1. TaRu₂Fe (Fm-3m): DFT (r2SCAN) density of states N(E) averaged over approximately E_F ± 0.2 eV 0.301 states/eV per atom, average Fermi velocity 4.801 10⁵ m/s, electron spin polarization in an energy window around E_F -26.51 %, largest atomic spin magnetic moment 3.427 μB
2. Fe₂CoNi₂ (R-3m), (10-11)-oriented surface, thickness t = 8.5 Å: LDA (VWN) (remark: doubtful: the cells may differ in a second way, such as a distortion that only some of them made, so their differences needn't come from the stated change) density of states N(E) averaged over approximately E_F ± 0.2 eV 1.119 states/eV per atom
3. NiAgCu₂In₂ (P3m1): hybrid DFT (HSE06) density of states N(E) averaged over approximately E_F ± 0.2 eV 0.234 states/eV per atom
4. HfTaSe (P4/nmm), sheet, 1 layer: HSE03 (remark: doubtful) density of states N(E) averaged over approximately E_F ± 0.2 eV 0.540 states/eV per atom